DFT results

* CdMoF6 (space group R-3), -1.6% biaxial strain in the (0001) plane: DFT-r2SCAN lattice constant a 5.136 Å, lattice constant c 15.18 Å, density 4.632 g/cm³, mean distance to the nearest neighbour 1.993 Å, shortest distance from Mo to its first shell of neighbours 1.960 Å, longest distance from Mo to its first shell of neighbours 1.960 Å
* KB2SbO6 (space group R-3): DFT-r2SCAN (remark: doubtful) hole mass (harmonic mean over directions) 3.167 m_e
* Sc5RhPd4 (space group P4/mmm), +2% equibiaxial strain in (100), other strain components zero: DFT-r2SCAN mean distance to the nearest neighbour 2.873 Å, shortest distance from Rh to its first shell of neighbours 2.842 Å, longest distance from Rh to its first shell of neighbours 2.842 Å
* Ru2Ag2Co (space group R3m): DFT-PBEsol density of states within about 0.2 eV of the Fermi level 0.953 states/eV per atom, spin polarisation near the Fermi level -9.68 %, largest spin moment on one atom 1.496 μB
* α-Bi2O3, under uniaxial strain of +2% in the [100] direction, other dimensions fixed: DFT-HSE06 calculated smallest direct gap 3.598 eV; vs experiment: unstrained Bi2O3 (β, tetragonal, P-421c): band gap 2.58 eV
* Sr2Cr2O5 (space group Pmmm), same cell size and shape as Sr2Ti2O5: optPBE-vdW net magnetic moment 0.6 μB/atom
* PbSiGe2 (space group Pmm2), -0.75% (001) biaxial strain: DFT-r2SCAN volume 26 Å³/atom
* Sn3TiSSe7 (space group Cm): r2SCAN+rVV10 mean distance from the Ti site to its 6 nearest neighbours 2.568 Å
* WRuNi2Ge2 (space group P4mm): DFT-PBEsol formation energy 0.0 eV/atom
* NiCo6Ge (space group P-6m2), -1.5% biaxial strain in the (0001) plane: DFT (LDA) density of states within about 0.2 eV of the Fermi level 1.346 states/eV per atom, spin polarisation near the Fermi level -60.49 %, largest spin moment on one atom 1.333 μB
* Pb4CuSe2Te3 (space group I4mm): DFT-PBEsol volume 29 Å³/atom
* Pb3SnS4 (space group Pmn21): DFT-PBEsol volume 25 Å³/atom